- Cd<sub>5</sub>B<sub>3</sub>O<sub>9</sub>F (space group #8): r2SCANh magnetic moment per atom 0.00 μB/atom
- NiZnO<sub>2</sub> (space group #123): r2SCAN+U+rVV10 magnetic moment per atom 0.00 μB/atom
- trigonal Rb2KAu2Cl (space group P-3m1, #164): r2SCAN magnetic moment per atom 0.00 μB/atom
- Mn<sub>4</sub>Sb<sub>3</sub>Te (space group #187): r2SCAN (remark: the magnetic order is undecided) magnetic moment per atom 0.00 μB/atom
- SrTiB<sub>2</sub>O<sub>6</sub> (space group #167): r2SCAN magnetic moment per atom 0.00 μB/atom
- La<sub>2</sub>AgRbSe<sub>4</sub> (space group #160): r2SCAN+rVV10 magnetic moment per atom 0.00 μB/atom
- SrFeSi2O6 (space group Cmcm): r2SCAN+U magnetic moment per atom 0.00 μB/atom
- AcCsSiS<sub>4</sub> (space group #19): HSEsol magnetic moment per atom 0.00 μB/atom
- SCl<sub>2</sub>F<sub>5</sub>B (space group #8): r2SCAN+D4 magnetic moment per atom 0.00 μB/atom
- Sr<sub>2</sub>BiO<sub>6</sub>As (space group #36): r2SCAN magnetic moment per atom 0.00 μB/atom
- InNaTe<sub>2</sub> (space group #140): r2SCAN+rVV10 magnetic moment per atom 0.00 μB/atom
- KCs<sub>6</sub>O<sub>2</sub>Br (space group #187): r2SCAN magnetic moment per atom 0.00 μB/atom
- BeScC (space group #194): PBE magnetic moment per atom 0.00 μB/atom
- MgFeGe (space group P4/nmm): PBE magnetic moment per atom 0.00 μB/atom
- magnesium fluoride (MgF<sub>2</sub>) (space group #87): HSE06 magnetic moment per atom 0.00 μB/atom
- LaCs<sub>2</sub>IO<sub>6</sub> (space group #186): r2SCAN+rVV10 magnetic moment per atom 0.00 μB/atom
- AlCuRb<sub>2</sub>Cl<sub>6</sub> (space group #5): PBE magnetic moment per atom 0.00 μB/atom
- SnCsBrCl<sub>2</sub> (space group #127): r2SCAN+rVV10 magnetic moment per atom 0.00 μB/atom
- ZrCuRbSe<sub>3</sub> (space group #63): PBE magnetic moment per atom 0.00 μB/atom
- DyLiO<sub>2</sub> (space group #62): r2SCAN (remark: 4f moments left out) magnetic moment per atom 0.00 μB/atom
- RhZr<sub>2</sub> (space group #227): r2SCAN magnetic moment per atom 0.00 μB/atom
- silver antimony sulfide (AgSbS<sub>2</sub>) (space group #15): HSE06 magnetic moment per atom 0.00 μB/atom
- Ra2BaCl6 (space group P-3m1): r2SCAN0 magnetic moment per atom 0.00 μB/atom
- Sc<sub>3</sub>MgNaF<sub>12</sub> (space group #143): r2SCAN magnetic moment per atom 0.00 μB/atom